Relaxed structures from a DFT study of interstitial H near the interface of HfO2 on In-terminated InP(001)

They can include metastable forms and reference structures, such as a clean host or a free molecule. Learned potentials proposed many of the starting structures, and made any amorphous part.

A periodic cell (H5Hf80In96O182P80, charge -1), relaxed in HSE06:
443
Lattice="11.8136 11.8136 0 -11.8136 11.8136 0 -0.8021 0.7051 27.9106" pbc="T T T"
O 1.335 1.625 0.228
In -2.675 5.596 0.171
H -2.26 10.504 0.233
H 9.537 10.501 0.201
O 1.339 13.437 0.228
In -2.682 17.421 0.189
In -0.104 20.644 0.238
In -0.103 8.829 0.252
In -6.527 9.332 0.276
In 5.279 9.32 0.266
In -3.062 12.006 0.629
In 8.744 12.005 0.611
In -0.272 3.134 0.741
In -0.268 14.943 0.759
In -9.088 11.97 1.147
In 2.729 11.967 1.147
P -4.644 16.313 1.531
P 7.172 16.307 1.52
P -1.76 7.492 1.644
P 4.033 7.57 1.629
P -1.754 19.314 1.648
P 4.036 19.384 1.618
P 1.324 4.835 1.685
P 1.328 16.649 1.686
P -4.873 10.569 1.798
P 6.936 10.564 1.788
P -7.5 13.732 1.88
P 4.317 13.73 1.877
P 1.057 10.371 2.005
P 1.055 22.184 1.998
P 10.027 13.52 2.143
P -1.785 13.523 2.161
In 5.646 6.07 2.994
In 5.649 17.88 2.985
In -3.33 9.003 3.103
In 8.482 9.008 3.101
In 2.636 3.335 3.246
In -0.262 6.079 3.221
In 2.639 15.146 3.244
In -0.258 17.895 3.221
In 2.664 8.921 3.336
In 5.599 12.028 3.346
In 2.664 20.735 3.327
In -6.217 12.034 3.352
In -3.379 15.03 3.371
In 8.435 15.023 3.362
In -0.313 11.954 3.474
In 11.497 11.956 3.465
P -4.768 7.516 4.61
P 7.048 7.519 4.612
P 1.242 1.709 4.728
P -1.804 4.667 4.737
P 4.2 4.72 4.685
P -1.873 10.419 4.729
P 9.941 10.421 4.727
P 1.244 13.523 4.731
P -1.803 16.488 4.74
P 4.202 16.534 4.681
P 1.141 7.529 4.794
P -7.729 10.516 4.755
P 4.088 10.515 4.758
P -4.763 13.488 4.836
P 7.051 13.484 4.832
P 1.143 19.346 4.792
In -0.323 3.138 6.173
In -3.303 6.116 6.191
In 2.682 6.098 6.215
In -6.209 9.006 6.151
In -0.343 9.03 6.223
In 5.608 9.005 6.155
In -9.182 12.011 6.237
In -3.262 11.958 6.221
In 2.633 12.01 6.238
In 8.553 11.957 6.221
In -6.256 15.009 6.22
In -0.326 14.953 6.172
In 5.557 15.006 6.214
In -3.302 17.933 6.196
In 2.682 17.911 6.211
In -0.343 20.845 6.221
P 1.153 4.627 7.641
P 1.149 16.444 7.637
P -1.819 7.562 7.68
P 4.124 7.588 7.698
P -4.738 10.467 7.661
P 1.126 10.535 7.687
P 7.08 10.465 7.664
P -1.772 13.442 7.672
P 10.043 13.441 7.671
P -7.72 13.521 7.682
P 4.095 13.519 7.681
P -4.763 16.452 7.704
P 7.046 16.452 7.698
P -1.818 19.379 7.684
P 4.119 19.404 7.694
P 1.125 22.349 7.686
In 2.597 3.179 9.144
In -0.32 6.096 9.132
In -6.216 11.998 9.06
In 5.599 11.995 9.059
In -3.269 14.929 9.121
In 8.543 14.93 9.112
In 2.588 14.988 9.135
In -0.323 17.908 9.135
In 5.569 6.103 9.2
In -3.263 9.021 9.179
In 2.603 9.051 9.156
In -0.333 11.977 9.214
In 11.484 11.98 9.215
In 5.563 17.916 9.192
In -3.258 20.837 9.189
In 2.599 20.864 9.157
P -7.702 10.57 10.544
P 4.119 10.566 10.545
P 1.133 1.725 10.633
P -1.794 4.599 10.568
P -4.731 7.548 10.648
P 1.108 7.587 10.638
P -4.749 13.424 10.573
P 7.066 13.425 10.565
P 1.131 13.533 10.63
P -1.787 16.407 10.581
P 3.99 16.49 10.644
P 1.103 19.4 10.643
P 4.006 4.675 10.661
P -1.755 10.426 10.694
P -4.724 19.36 10.659
P -1.749 22.247 10.702
In 5.499 14.907 11.926
In -6.236 9.094 12.002
In 5.588 9.099 12.013
In 2.655 12.049 12.004
In -9.154 12.059 12.009
In -6.298 14.91 11.954
In -0.282 3.262 12.122
In -3.241 6.025 12.1
In -3.291 11.909 12.055
In 8.53 11.926 12.059
In -0.28 15.06 12.135
In -3.235 17.835 12.109
In 2.501 6.148 12.208
In 2.488 17.947 12.207
In -0.353 8.915 12.298
In -0.342 20.739 12.305
P -1.837 13.489 13.435
P 9.962 13.534 13.432
P -4.828 16.337 13.416
P 6.938 16.36 13.381
P -7.736 7.725 13.497
P 4.098 7.722 13.513
P 1.295 10.543 13.488
P -10.525 10.566 13.499
P -4.789 10.483 13.568
P 7.039 10.494 13.567
P -7.683 13.48 13.574
P 4.134 13.475 13.557
P -1.824 7.33 13.73
P -1.831 19.16 13.745
P 0.94 4.79 13.754
P 0.938 16.591 13.77
In -0.479 11.847 14.698
In 2.824 15.26 14.746
In -0.483 23.715 14.685
In -3.539 14.703 14.84
In 8.236 14.762 14.815
In -8.996 15.278 14.75
In -6.188 17.965 14.761
In 5.59 17.972 14.758
In -3.424 8.869 14.99
In -6.088 12.097 15.037
In 5.747 12.125 15.03
In -3.398 20.731 15.018
In -8.858 9.4 15.051
In 2.969 9.4 15.057
O -1.631 10.159 15.168
O -1.619 22.024 15.184
O 4.005 5.091 15.568
O 3.983 16.895 15.591
O -2.478 4.465 15.798
In -0.784 5.982 15.787
In -0.826 17.833 15.799
O -4.793 7.208 15.861
O -4.681 13.328 15.91
O 7.178 13.327 15.889
O -2.366 16.119 15.869
O -4.741 19.002 15.877
O 4.475 10.645 15.984
O -7.394 10.655 16.021
H 2.125 20.623 16.428
H 2.16 8.962 16.495
O -0.401 7.909 16.732
O -0.156 23.678 16.733
O -0.225 11.813 16.752
O 2.534 14.885 16.797
O -9.347 14.966 16.788
O -0.43 19.751 16.758
O 0.998 5.609 17.123
O -3.207 9.029 17.132
Hf -1.107 9.839 17.054
O 0.947 17.468 17.13
Hf -1.058 21.706 17.061
O -3.2 20.889 17.159
O -0.708 3.04 17.439
Hf 3.174 5.146 17.419
Hf 3.137 16.914 17.439
O 5.049 12.945 17.587
Hf -2.72 3.969 17.717
O -6.845 12.988 17.684
O -4.842 15.439 17.693
O 7.088 15.368 17.719
O 6.806 11.215 17.808
O -5.044 11.257 17.776
Hf -2.909 15.88 17.773
O -1.416 5.705 17.932
O 2.962 7.137 17.861
Hf -4.605 7.396 17.859
Hf 4.824 10.843 17.932
O 9.051 13.701 17.933
O -2.759 13.839 17.893
O -0.114 14.624 17.927
O -1.568 17.543 17.891
O 3.01 18.906 17.876
Hf -4.656 19.229 17.862
Hf -7.027 10.903 17.966
Hf -4.788 13.346 18.143
O 5.757 8.789 18.235
Hf 7.092 13.299 18.164
Hf 3.413 13.83 18.249
Hf 0.983 19.36 18.224
Hf -0.825 1.158 18.323
Hf 0.929 7.492 18.264
O -5.952 8.81 18.3
O 0.601 9.51 18.323
O -2.094 11.104 18.297
O 9.821 11.145 18.34
Hf -8.571 13.877 18.309
O -7.424 15.658 18.329
O 4.443 15.681 18.335
O -6.381 18.119 18.349
O 0.665 21.357 18.276
O -6.303 6.313 18.446
O 2.925 11.788 18.424
Hf -0.944 12.876 18.373
O -8.917 11.797 18.477
Hf 0.168 4.31 18.677
H 1.036 2.309 18.796
O -3.879 5.568 18.811
Hf 0.056 16.343 18.777
O -3.989 17.422 18.909
Hf -3.756 10.183 19.024
Hf 8.148 10.204 19.037
O 2.084 4.811 19.185
O 2.037 16.57 19.168
Hf 6.118 16.326 19.346
Hf 4.22 7.677 19.423
O -3.279 7.949 19.376
Hf -5.855 16.372 19.436
O -3.325 19.788 19.381
Hf -7.558 7.658 19.452
O -7.828 9.776 19.545
O 3.977 9.788 19.541
O -1.822 4.117 19.587
O -11.412 11.806 19.604
O 0.409 11.866 19.595
O -1.908 15.966 19.591
Hf -9.956 10.43 19.7
Hf 1.854 10.43 19.669
O 6.281 14.356 19.846
O -0.222 18.654 19.85
Hf -2.229 6.278 19.926
O -0.214 6.944 19.947
O 7.726 12.238 19.93
O -4.128 12.27 19.878
O -5.5 14.418 19.863
O 2.142 8.186 19.963
Hf -2.309 18.13 19.978
O 2.125 19.997 19.957
O 3.101 14.284 20.163
O -8.583 14.352 20.241
O -1.368 1.521 20.48
O 4.148 5.623 20.517
O -1.431 13.302 20.508
O 6.806 9.807 20.624
O -2.351 10.161 20.604
O 4.014 17.508 20.555
O -2.307 21.926 20.624
O 0.336 4.051 20.745
O -5.018 9.821 20.651
O -6.8 12.111 20.722
O 5.005 12.106 20.7
O 0.299 15.871 20.765
Hf 2.31 16.114 21.147
Hf 2.321 4.296 21.156
Hf -0.864 23.299 21.226
Hf -0.869 11.468 21.252
O -6.943 8.011 21.397
O 4.85 8.001 21.377
O 0.537 9.895 21.351
Hf -6.847 10.211 21.444
Hf 4.978 10.212 21.43
Hf -5.046 13.214 21.409
Hf 6.768 13.206 21.417
O 6.486 16.822 21.416
O 0.544 21.703 21.374
Hf -1.543 3.303 21.457
O -8.977 11.097 21.513
O 2.82 11.096 21.491
Hf -1.578 15.108 21.463
O -5.322 16.823 21.487
O -2.502 5.215 21.685
Hf 0.97 7.792 21.718
O -2.513 17.041 21.715
Hf 0.997 19.604 21.731
Hf -8.402 13.077 21.803
Hf 3.389 13.071 21.772
O 8.249 14.561 22.029
Hf -3.606 9.902 22.141
Hf 8.208 9.898 22.134
O -3.572 14.564 22.06
O -9.836 14.486 22.32
O 1.982 14.495 22.316
Hf 5.007 17.933 22.303
Hf -6.798 17.95 22.332
O 1.83 5.98 22.366
O 1.783 17.77 22.381
O -3.62 7.993 22.538
O 5.014 13.909 22.546
O -3.616 19.799 22.532
O -5.069 11.417 22.637
O 6.722 11.396 22.619
O -11.388 12.264 22.612
O 0.426 12.267 22.612
O -6.779 13.911 22.581
O 9.673 11.207 22.843
O -2.125 11.185 22.857
O -0.454 7.725 22.978
O 2.3 8.765 22.986
O -0.454 19.536 22.962
O 2.31 20.569 22.977
Hf -3.94 4.62 23.121
O -7.878 16.349 23.108
O 3.929 16.337 23.089
O -0.59 3.404 23.246
O -0.612 15.187 23.232
Hf -3.948 16.436 23.157
Hf -10.199 10.683 23.261
Hf 1.622 10.684 23.26
O -7.169 10.187 23.435
O 4.632 10.183 23.422
O -5.291 6.044 23.836
O -9.094 12.564 23.771
O 2.721 12.562 23.756
Hf 0.762 2.065 23.904
Hf 0.756 13.879 23.899
O -5.293 17.882 23.864
O 4.033 6.804 24.133
O 4.027 18.606 24.112
O -2.723 5.945 24.297
O -3.775 9.852 24.302
O 8.04 9.854 24.285
O -0.054 10.025 24.329
O 6.573 15.082 24.333
O -2.73 17.764 24.323
O -0.057 21.836 24.324
Hf 2.22 5.676 24.396
Hf -7.181 14.829 24.435
Hf 4.63 14.818 24.41
O -5.239 15.101 24.375
Hf 2.212 17.483 24.394
Hf -3.762 7.748 24.5
Hf -3.767 19.568 24.504
O -2.841 3.45 24.562
Hf -5.56 10.9 24.631
Hf 6.245 10.89 24.623
O -2.836 15.265 24.591
O 2.175 3.598 24.69
O 2.167 15.408 24.685
O -0.976 0.913 24.753
O 0.183 5.902 24.827
O -5.82 8.452 24.789
O 5.996 8.476 24.797
Hf -8.071 8.796 24.778
Hf 3.732 8.808 24.778
Hf -1.928 10.797 24.829
O -0.982 12.721 24.76
O 0.17 17.715 24.838
Hf -1.928 22.621 24.811
Hf -0.104 8.048 24.93
O 5.206 12.716 24.941
Hf -0.114 19.855 24.924
O -6.602 12.718 24.962
O -9.345 10.364 25.116
O 2.461 10.372 25.12
Hf -1.386 4.675 25.175
Hf -1.398 16.499 25.214
O 1.965 7.602 25.277
O -3.858 12.051 25.29
O 7.949 12.053 25.267
O 1.961 19.414 25.264
O -2.01 8.571 25.412
O -2.015 20.389 25.407
Hf -3.968 13.977 25.628
Hf 7.841 13.979 25.606
Hf -6.318 6.532 25.687
Hf -6.321 18.366 25.713
Hf -8.422 12.085 25.779
Hf 3.39 12.091 25.774
O -0.082 3.233 25.873
O -10.385 13.043 25.917
O 1.425 13.044 25.911
O -0.087 15.048 25.872
O -6.83 16.436 26.004
O 4.986 16.416 25.979
O -6.977 10.43 26.125
O 4.83 10.441 26.118
O -4.473 6.852 26.393
O -8.1 14.207 26.41
O 3.709 14.202 26.404
O -4.473 18.691 26.41
Hf -0.614 1.208 26.641
O -7.652 7.735 26.628
O 4.164 7.765 26.645
Hf -0.613 13.02 26.643
O 2.23 5.236 26.703
Hf -9.967 15.096 26.667
Hf 1.845 15.093 26.663
O 2.228 17.046 26.699
O -1.145 11.078 26.783
O -1.148 22.894 26.771
O -2.396 13.852 26.984
O 9.413 13.852 26.965
O -2.014 5.051 27.142
O 0.239 8.214 27.097
O 0.239 20.026 27.087
O -2.021 16.871 27.168
O -5.063 14.081 27.324
O 6.747 14.078 27.304
In 2.044 7.184 27.49
In 2.05 18.999 27.475
O -8.692 11.606 27.759
O 3.12 11.603 27.754
In -6.682 15.286 27.83
In 5.13 15.281 27.816
